Calculated properties

DFT-r2SCAN predicts that a vacancy of O next to interstitial H in tetragonal SrTiO3 (I4/mcm) (charge +1, on the O site with 2 Ti at 1.96 Å and 4 Sr at 2.67 to 2.85 Å, atom: Ti with 5 O at 1.85 to 1.97 Å and 1 H at 2.04 Å, 2.0 Å from the defect) (remark: the H fills the vacancy) has a QTAIM atomic charge of Ti in the ground state of 2.23 e and a Bader charge difference Δq of Ti (defective minus pristine crystal) of -0.06 e.